HfSn3O8 (space group P-4m2), -1.5% uniaxial strain along [001] by SevenNet-l3i5+D3(BJ) (machine-learned potential) → strain energy 1.205 meV atom⁻¹, applied uniaxial stress (σ > 0 for tension) -1.838 GPa
rhombohedral nickel trifluoride (space group R-3c, no. 167) by BLYP → volume per atom 11.5 Å³ per atom